Calculated properties

| formula | symmetry | method | electronic permittivity by r2SCAN |
|---|---|---|---|
| Ag(SO2)(AsF6) | P21/c | r2SCAN | 2.35 |